Formula & Space group & System & Functional & Remark & Result \\
\hline
zinc-blende InAs & F-43m & +1% uniaxial strain along [001] & PBE+D3(BJ)+SOC & - & strain energy 0.392 meV/atom; tension-positive uniaxial stress 0.445 GPa \\
KLiSnN2 & P-4m2 & +1% biaxial strain in the (100) plane & PBEsol & - & strain energy 1.095 meV/atom; average in-plane stress (tensile positive) 1.186 GPa \\
SiO$_{2}$ & P6$_{3}$22 & (11-20) plane strained biaxially by -1.5% & non-SCC DFTB (tight binding) & - & strain energy 0.599 meV/atom; average in-plane stress (tensile positive) -0.901 GPa \\
ZrSiC$_{2}$ & P3m1 & (0001) plane strained biaxially by +1% & MACE-MPA-0 (machine-learned potential) & - & strain energy 2.125 meV/atom; average in-plane stress (tensile positive) 2.457 GPa \\
bcc Fe & Im-3m & +2.25% uniaxial strain along [110], other dimensions held & LDA & doubtful & strain energy 6.114 meV/atom \\
MgO & P4$_{2}$/mnm & +1% axial strain in the [001] direction & SevenNet-l3i5+D3(BJ) (machine-learned potential) & - & strain energy 0.412 meV/atom; tension-positive uniaxial stress 1.058 GPa \\
β-Sn$_{3}$N$_{4}$ & P6$_{3}$/m & +3% (0001) biaxial strain, out-of-plane dimension fixed & PBEsol & - & strain energy 22.20 meV/atom; average in-plane stress (tensile positive) 6.908 GPa \\
ordered Ge$_{0.5}$Si$_{0.5}$O$_{2}$ & P2$_{1}$ & +3% axial strain in the [100] direction & SevenNet-l3i5 (machine-learned potential) & - & strain energy 2.248 meV/atom; tension-positive uniaxial stress 1.539 GPa \\
AlGaNAs & P3m1 & +1.5% axial strain in the [1-100] direction & PBEsol & doubtful & strain energy 1.214 meV/atom \\
Mn$_{2}$ScSb$_{2}$ & P-3m1 & (0001) plane strained biaxially by -1.2% & MACE-MPA-0 (machine-learned potential) & - & strain energy 1.489 meV/atom; average in-plane stress (tensile positive) -0.909 GPa \\
ordered Ge$_{0.75}$Si$_{0.25}$ & C2/m & -3% (001) biaxial strain, out-of-plane dimension fixed & PET-MAD-S 1.6 (machine-learned potential) & - & strain energy 22.43 meV/atom; average in-plane stress (tensile positive) -5.865 GPa \\
Co$_{3}$RhSi$_{4}$ & R3 & (0001) plane strained biaxially by +1.6% & MACE-MPA-0 (machine-learned potential) & - & strain energy 7.067 meV/atom; average in-plane stress (tensile positive) 6.062 GPa \\
Ta$_{2}$ScLuSe$_{8}$ & Cm & (010) plane strained biaxially by +1.5% & MACE-MPA-0+D3(BJ) (machine-learned potential) & - & strain energy 1.823 meV/atom; average in-plane stress (tensile positive) 0.766 GPa \\
SiGe & R-3m & +3% biaxial strain in the (10-10) plane & PBE & - & strain energy 19.93 meV/atom; average in-plane stress (tensile positive) 4.539 GPa \\
In2GaAlO6 & Cm & +3% biaxial strain in the (001) plane, other dimensions held & PBE & - & strain energy 16.20 meV/atom; average in-plane stress (tensile positive) 7.133 GPa \\
rock-salt SnSe & - & (001) plane strained biaxially by +2% & PBE & - & strain energy 8.481 meV/atom; average in-plane stress (tensile positive) 2.326 GPa \\
ordered Hf$_{0.25}$Zr$_{0.5}$Ti$_{0.25}$O$_{2}$ & Cmm2 & (001) plane strained biaxially by +0.8% & PBEsol & - & strain energy 1.592 meV/atom; average in-plane stress (tensile positive) 2.722 GPa \\
TaVO5 & P21/m & +3.6% biaxial strain in the (001) plane & PET-OMAD-S+D3(BJ) (machine-learned potential) & - & strain energy 25.56 meV/atom; average in-plane stress (tensile positive) 9.362 GPa \\
ordered CuIn$_{0.5}$Al$_{0.5}$O$_{2}$ & P-3m1 & +1.6% (0001) biaxial strain, out-of-plane dimension fixed & PBEsol & - & strain energy 4.542 meV/atom; average in-plane stress (tensile positive) 4.199 GPa \\
ordered CsSnCl$_{1.5}$Br$_{1.5}$ & P4mm & +1.6% axial strain in the [100] direction & PBE & - & strain energy 1.148 meV/atom; tension-positive uniaxial stress 0.635 GPa \\
Cd2Zn3S3Se2 & R3m & +1.5% uniaxial strain along [0001] & LDA & - & strain energy 1.518 meV/atom; tension-positive uniaxial stress 1.459 GPa \\
B2 TiZn & Pm-3m & +1.6% biaxial strain in the (001) plane, other dimensions held & PBE & - & strain energy 4.472 meV/atom; average in-plane stress (tensile positive) 3.627 GPa \\
tetradymite-type Sb$_{2}$SeTe$_{2}$ & - & (0001) plane strained biaxially by +0.75% & LDA & - & strain energy 0.853 meV/atom; average in-plane stress (tensile positive) 0.606 GPa \\
Ti2N2O & Cc & -2.4% biaxial strain in the (001) plane & PBE & - & strain energy 17.79 meV/atom; average in-plane stress (tensile positive) -11.21 GPa \\